DFT results

Ir$_5$PdAl$_6$ in No. 65 / r2SCAN / absorption of a small sphere in water (400 to 700 nm) 18 μm²/μm³ / absorption of a small sphere in water (700 to 1350 nm) 6.8 μm²/μm³
Sc2Zn16Ga in R3m / r2SCAN / absorption of a small sphere in water (400 to 700 nm) 8.3 μm²/μm³ / absorption of a small sphere in water (700 to 1350 nm) 4.0 μm²/μm³
La$_2$Au$_2$Zn in No. 12 / r2SCAN / absorption of a small sphere in water (400 to 700 nm) 29 μm²/μm³ / absorption of a small sphere in water (700 to 1350 nm) 4.6 μm²/μm³
La$_2$RhPd$_3$Sb$_4$ in No. 115 / r2SCAN / absorption of a small sphere in water (400 to 700 nm) 19 μm²/μm³ / absorption of a small sphere in water (700 to 1350 nm) 7.6 μm²/μm³